DFT results

We ran HSE06 on a Crᵢ center in TiZrPb₂O₆ (R3m) (remark: a lower state may be missing; less sure for a partly filled d or f shell; the host's gap is unsure; a less sure level; this method missed its lab check) and found that its trap level Et − Ev (1+/0) is 3.42 eV and its trap depth Ec − Et (1+/0) is 0.50 eV.